Simulation summary

According to a collision-limit estimate on CCSD(T)//PBE0-D3(BJ), the gas-phase reaction [ZnH(OiPr)]2 → 2 ZnH(OiPr) (remark: not checked against measurements) has a log10 of an upper bound on the high-pressure rate constant in s⁻¹ (200 °C) of -1.8, a log10 of an upper bound on the high-pressure rate constant in s⁻¹ (300 °C) of 1.8 and a log10 of an upper bound on the high-pressure rate constant in s⁻¹ (400 °C) of 4.3.
At the ωB97M-V/C-PCM//B3LYP-D4 level, the aqueous oxidation of the Si-C bond of Si(OH)3-CH2SiH3 (a cluster model of SiC or SiCO) by peracetic acid (explicit solvation by 3 extra waters, 1 molar etchant, oxidation in more than one elementary step) (remark: this method missed its lab check; the change with temperature is unreliable; probably too high, as this functional overestimates saddles with a long O-O bond) shows a log10 of the Eyring rate per bond in s⁻¹ (80 °C, 1 mol/L of etchant) of -13.3.